Computed values

an extra S atom in amorphous TiSi, in one cell, at the highest saddle of the easiest endless path, with nearby atoms Si 2.20, Ti 2.25, Ti 2.32, Ti 2.33 Å away, without zero-point energy; RPBE on rescaled r2SCAN geometries (remark: not checked against measurements; one hop may have a higher saddle; an unconverged hop may be higher; for H in metallic glasses such barriers are mostly above the measured ones; a learned potential made the glass); activation energy of permeation (per atom, from triplet S2 gas): 0.78 eV
additional Cl atom in a-TiSi, in one cell, at the highest saddle of the easiest endless path, with nearby atoms Ti 2.27, Ti 2.32, Ti 2.34, Ti 2.51, Si 2.60 Å away, without zero-point energy; PBEsol on rescaled r2SCAN geometries (remark: not checked against measurements; for H in metallic glasses such barriers are mostly above the measured ones; a learned potential made the glass); activation energy of permeation (per atom, from Cl2 gas): 2.28 eV
an extra O atom in amorphous Ti47N33O20, mean over cells, without zero-point energy; r²SCAN (remark: not checked against measurements; a cell of the glass isn't fully settled; the settled glass's own saddles weren't calculated, which makes the barrier unsure; one hop may have a higher saddle; an unconverged hop may be higher; exchange with the host's own atoms wasn't searched, and may be easier; for H in metallic glasses such barriers are mostly above the measured ones; a learned potential made the glass); activation energy of permeation (per atom, from triplet O2 gas): -2.18 eV
additional O atom in a-Ni50Ta50, in one cell, at the highest saddle of the easiest endless path, with nearby atoms Ni 1.94, Ta 1.98, Ta 2.00 Å away, without zero-point energy; r²SCAN (remark: not checked against measurements; for H in metallic glasses such barriers are mostly above the measured ones; a learned potential made the glass); activation energy of permeation (per atom, from triplet O2 gas): -1.98 eV; activation energy of diffusion: 1.93 eV
additional H atom in a-Ta4N, in one cell, at the highest saddle of the easiest endless path, with nearby atoms Ta 1.89, Ta 1.90, Ta 1.92 Å away, without zero-point energy; RPBE on rescaled r2SCAN geometries (remark: not checked against measurements; for H in metallic glasses such barriers are mostly above the measured ones; a learned potential made the glass); activation energy of permeation (per atom, from H2 gas): 0.26 eV; activation energy of diffusion: 0.55 eV
additional C atom in a-Ta4N, in one cell, at the highest saddle of the easiest endless path, with nearby atoms Ta 2.01, Ta 2.02, Ta 2.11, Ta 2.20 Å away, without zero-point energy; RPBE on rescaled r2SCAN geometries (remark: not checked against measurements; a cell of the glass isn't fully settled; the settled glass's own saddles weren't calculated, which makes the barrier unsure; for H in metallic glasses such barriers are mostly above the measured ones; a learned potential made the glass); activation energy of permeation (per atom, from diamond): 0.72 eV
additional Ar atom in a-TiSi, in one cell, at the highest saddle of the easiest endless path, with nearby atoms Ti 2.31, Ti 2.33, Ti 2.38, Ti 2.52, Ti 2.92 Å away, without zero-point energy; PBEsol on rescaled r2SCAN geometries (remark: not checked against measurements; for H in metallic glasses such barriers are mostly above the measured ones; a learned potential made the glass); activation energy of permeation (per atom, from Ar gas): 7.40 eV
additional C atom in a-Ti42C17N41, in one cell, at the highest saddle of the easiest endless path, with nearby atoms N 1.37, Ti 2.12, Ti 2.16, Ti 2.68 Å away, without zero-point energy; PBEsol on rescaled r2SCAN geometries (remark: not checked against measurements; one hop may have a higher saddle; an unconverged hop may be higher; exchange with the host's own atoms wasn't searched, and may be easier; for H in metallic glasses such barriers are mostly above the measured ones; a learned potential made the glass); activation energy of permeation (per atom, from diamond): 2.78 eV